With r2SCAN+rVV10, we obtain for rock-salt MgO ((001) film clamped to the lattice of TiN, space group I4/mmm) (remark: not checked against measurements; functionals give different space groups) a calculated band gap of 5.61 eV. With r2SCAN-D4/SMD//B3LYP-D4, we obtain for the scission of the Si-N bond of Si(NH2)3-NH2 (a Si3N4 model cluster) by H2PO4⁻ in aqueous solution (associative attack at 1 molar etchant, with 3 more water molecules included explicitly) (remark: this method missed its lab check; ωB97M-V's Si-N barriers are far below those from measured etch rates) a ΔG‡ at 25 °C (maximum rise in G from the reactants or any prior minimum) of 26.8 kJ mol⁻¹ and a decadic logarithm of the Eyring–Polanyi rate per bond in s⁻¹ at 25 °C with etchant at 1 mol dm⁻³ of 8.1. Calculations on one Li atom on free-standing pristine monolayer h-BN (at the transition state for passing through) with r2SCAN+rVV10 yield an out-of-plane distance from the center plane of the sheet of 0.15 Å, an atoms-in-molecules (AIM) charge on Li of 0.80 e, a Hirshfeld-partitioned spin magnetization on Li of 0.05 Bohr magnetons, a total spin moment M_tot of 1 Bohr magnetons, a shortest Li–N interatomic distance of 1.55 Å and a shortest Li–B interatomic distance of 1.66 Å. With HSE06-D3//r2SCAN+rVV10, we obtain for adsorbed AlCl3 on fluorinated bixbyite-phase Y2O3(111) with an F density of 9.3 nm⁻² (non-dissociative adsorption, θ = 0.52 nm⁻²) (remark: not checked against measurements; one of several forms of this termination; counts from the monomer, though the vapour can be largely dimers) an E_slab+ads − E_slab − E_ads,free of -3.44 eV. With r²SCAN, we obtain for C at an interstitial site in wurtzite aluminum nitride (space group P6_3mc, hexagonal) (total spin moment of 1 μB in the -1 charge state and 0 μB in the -2 charge state, with a metastable structure in the -2 charge state) (remark: such energies were too low in their lab check) a vertical excitation energy from the defect level to the CBM, initial charge state -2 of 1.77 eV and a vertical emission energy for radiative capture of a hole by the defect in charge state -2 of 3.14 eV. With r2SCAN+rVV10, we obtain for SiMe3Cl adsorbed on fluorinated monoclinic HfO2(001), with 7.6 bridging F per nm² (non-dissociative adsorption, θ = 0.95 nm⁻²) (remark: one of several forms of this termination; the surface is metastable, as it has a lower form; at best metastable, as a reacted form is lower in r2SCAN+rVV10) a deformation energy of the substrate of 0.15 eV, an adsorbate deformation energy of 0.05 eV, an adsorbate-surface interaction energy E_int at the adsorbed geometry of -1.03 eV and a nonlocal vdW term of the adsorption energy of -0.39 eV. With PBEsol on r2SCAN geometries, we obtain for Li dissolved in molybdenum disilicide (space group I4/mmm, tetragonal) (chemical potentials bounded by the elemental phases or spontaneous vacancy formation, competing compounds not considered) (remark: not checked against measurements; may not be converged with the cell's size; this route is in doubt) a Mo-rich equilibrium activation enthalpy of interstitial diffusion, with its most stable site as the zero of energy of 5.05 eV and a Si-rich equilibrium activation enthalpy of interstitial diffusion, with its most stable site as the zero of energy of 4.38 eV. With LAK on r2SCAN geometries, we obtain for an O atom (of a hydroxyl; neighbours In at 2.05 Å (which has 5 O), In at 2.15 Å (6 O); H at 0.999 Å; 1.0 Å from the defect) at an O vacancy holding two H (charge +2; as one H on metal and a hydroxyl; the missing O was bonded to 3 In and 1 Zn; nearest metals Zn at 1.7 Å, In at 2.2 Å, In at 2.3 Å, In at 2.5 Å and Zn at 3.0 Å) in InGaZnO4 (amorphous) (remark: such values missed their lab check; a learned potential made the glass) an oxygen-17 quadrupolar coupling C_Q of 5.50 MHz and an EFG asymmetry parameter η of 0.52. With LAK + Boltzmann transport with a constant mean free path, we obtain for Nb4Si5V2 (space group Ibam, orthorhombic) (after r2SCAN structural relaxation, unit cell with c < a < b) (remark: the same calculation in r2SCAN missed its lab check) an effective carrier density derived from the magnitude of the averaged Hall coefficient at 295 K of 4.51 ×10²² cm⁻³ and a Hall mobility at 295 K normalized to a 1 nm mean free path of 0.695 cm2/V·s. Calculations on a free-standing (001) film of 6 cation layers cut from θ (C2/m) Al2O3 (indexed on a 11.8 × 2.9 × 5.6 Å cell, 2×1 cell, with 2 HCl taken up on each face per 34 Å² cell) with PBEsol on r2SCAN+rVV10 geometries (remark: not checked against measurements; sensitive to the arrangement of H) yield an absolute electrostatic potential energy difference between the vacuum regions on either side of the slab of 0.00 eV. With RPBE, we obtain for C at an interstitial site in cobalt (space group Fm-3m, cubic) (FM order, global-minimum site, CN(C–Co) = 6) (remark: rough, from a coarse k-mesh) a relaxation volume of 4.9 Å³. Calculations on the reaction Si-H + NH3 → Si-NH2 + H2 of one molecule with one Si-H bond in SiN:H (amorphous, H content 20 at.%, model Si44N62H26) (lowest-lying among such bonds considered) with PBE0-D3(BJ) on r2SCAN+rVV10 geometries (remark: barely checked against measurements; the glass is a bond-switching model; probably about 0.2 eV too low, to judge by coupled cluster on molecules) yield a TS energy (relative to the isolated molecule and bare glass) of 0.77 eV. With ωB97M-V/SMD//B3LYP-D4, we obtain for H2SO4-promoted Si–N hydrolysis of the silicon nitride model cluster Si(NH2)3-NH2 in water (extra explicit H2O: 3, etchant: 1 mol/L, preassociated, mechanism: associative) (remark: this method missed its lab check; ωB97M-V's Si-N barriers are far below those from measured etch rates) a free energy of activation ΔG_act (25 °C, max. rise from reactants or any prior minimum, even off-path) of 47.3 kJ mol⁻¹ and a log10 of the pseudo-first-order Eyring rate constant per bond in s⁻¹ at 25 °C and 1 mol/L preassociated etchant of 4.5. Calculations on H at an interstitial site in 4H-silicon carbide (space group P6_3mc, hexagonal) (4H polytype, charge 0, spin 1/2, about C3v symmetry, nucleus: Si with 4 C at 1.88 to 1.89 Å, 3.95 Å from the atom with the most spin, mean of 3 alike) with DD-PBE0 on HSE06 geometries (remark: this charge is never the stable one; the isotropic part lacks core polarization) yield an isotropic HFCC of ²⁹Si of -29.5 MHz and a ²⁹Si anisotropic hyperfine parameter b (with A∥ = a + 2b) of -3.41 MHz. Calculations on a top In atom (originally bonded to 5 O) carrying 3 HCOO (the surface has 3 H on its O atoms) on bare bixbyite In2O3(111) (1.78 nm² cell) with r2SCAN+rVV10 (remark: a state may be metastable) yield a Bader charge of the In atom of 2.04 e, a sum of the Bader charges of the ligands of -2.19 e, a Δz of the In atom (positive outward) of 1.03 Å, a shortest bond distance from the In atom to the surface of 2.11 Å and a residual coordination number of the In atom to the surface of 3. Calculations on Ru at an interstitial site in ordered PbZr0.5Ti0.5O3 (space group R3m, rhombohedral) (using elemental reference phases for the atomic chemical potentials) with rev-vdW-DF2 with HSE06 band edges (remark: a lower state may be missing; not checked against measurements) yield a defect formation energy with EF halfway between the VBM and CBM of 2.63 eV and a defect charge state q (EF at midgap) of 2 e. Calculations on interstitial H (charge -1; 4.0 Å into the amorphous SiO2 from the interface at the N face (000-1) of GaN; nearest its centre are H at 0.0 Å, Ga at 1.5 Å and O at 2.6 Å) in a stack of SiO2 on the polar faces of GaN with PBEsol on HSE06 geometries (remark: atoms' shifts narrowly missed their lab check; one small model of the interface; atoms move off their sites) yield an initial-state ΔBE(O 1s) due to the defect (single atom, higher ΔBE of 2 site types 3.0 Å from defect center) of -0.24 eV, a defect-induced Si 2p BE shift in the initial-state approximation (one atom, 3.1 Å from the defect center) of -0.10 eV, a defect-induced ΔEB(O 1s) (initial state, one atom 3.2 Å from the defect center, lower of 2 distinct values there) of -0.45 eV, an initial-state ΔBE(O 1s) due to the defect (single atom, higher ΔBE of 2 site types 3.2 Å from defect center) of -0.22 eV, a defect-induced O 1s BE shift in the initial-state approximation (one atom, 3.4 Å from the defect center) of -0.16 eV and a defect-induced ΔEB(Si 2p) (initial state, one atom 3.5 Å from the defect center, lower of 2 distinct values there) of -0.45 eV. With LAK on r2SCAN geometries, we obtain for an O atom (neighbours Zn at 2.01 Å (which has 4 O), In at 2.13 Å (5 O), In at 2.15 Å (5 O), Zn at 2.16 Å (4 O); 2.31 Å from the defect) at an O vacancy (charge +2; the missing O was bonded to 2 In, 1 Ga and 1 Zn; nearest metals In at 2.3 Å, In at 2.3 Å, Zn at 2.5 Å, Ga at 2.9 Å and In at 3.3 Å) in non-crystalline In–Ga–Zn oxide with [In]:[Ga]:[Zn] = 5:1:3 (remark: such values missed their lab check; a learned potential made the glass; the structure isn't a minimum in HSE06; includes a lasting rearrangement of the glass; the sign means little, as η is near 1) an oxygen-17 quadrupolar coupling C_Q of 1.89 MHz and an EFG asymmetry parameter η of 0.84. With LAK on r2SCAN geometries, we obtain for a Ga atom (bonded to 5 O; 3.32 Å from the defect) at interstitial H (charge -1; as H on metal; nearest metals Zn at 1.8 Å, In at 1.9 Å, Zn at 2.5 Å, In at 2.7 Å and Ga at 3.3 Å) in amorphous In-Ga-Zn oxide (In:Ga:Zn = 3:1:2) (remark: such values missed their lab check; a learned potential made the glass; usually not the lowest form at this charge; includes a lasting rearrangement of the glass) a ⁷¹Ga QCC (C_Q) of -26.0 MHz. With ωB97M-V//ωB97X-D3(BJ), we obtain for gas-phase cleavage of the parent ion SiH2FI⁺ into the fragment ion SiH2I⁺ and atomic F (remark: not checked against measurements) an energy of dissociation at 0 K of 4.31 eV. With ωB97X-D3(BJ), we obtain for gaseous MoCpMe (name: (cyclopentadienyl)(methyl)molybdenum) a Mo Hirshfeld charge of 0.43 e, a Hirshfeld partial charge on the cyclopentadienyl (Cp) ligand of -0.18 e, a net Hirshfeld charge on the Me ligand of -0.25 e, a Hirshfeld spin density on Mo of 1.75, a Hirshfeld spin on Cp of 0.19 and an integrated Hirshfeld spin density on the methyl group of 0.07. Calculations on the gas-phase dissociative ionization e⁻ + ZrCp2 → ZrCp + Cp⁺ + 2 e⁻ with PBE0-D3(BJ)//ωB97X-D3(BJ) (remark: not checked against measurements; a ground state's spin is unsure) yield a thermochemical onset at 0 K of 12.97 eV. With r2SCAN+rVV10//rev-vdW-DF2, we obtain for Al(CH3)3Br(ads) → Al(CH3)2Br(ads) + CH3(ads) on W(110) (remark: the same calculation in rev-vdW-DF2 missed its lab check; a bond is so stretched that an adsorbate may be little more than its pieces; a reactant or product has no intact minimum) an activation energy from the adsorbed reactant of 0.02 eV. Calculations on antipolar orthorhombic (Pbca) ZrO2 with Ca on 3.12% of the cation sites and compensating vacancies on 1.56% of the O sites (clamped to the polar phase's (001) plane at +3% biaxial strain, in its own lowest orientation, one quasi-random Zr31CaO63 cell) with HSE06 on r2SCAN+rVV10 geometries (remark: not checked against measurements) yield a highest occupied electronic level measured from that of the polar Pca2_1 film, with energies lined up at the anions of -0.07 eV and a CBO with respect to the polar Pca21 film, aligned at the anions of 0.20 eV.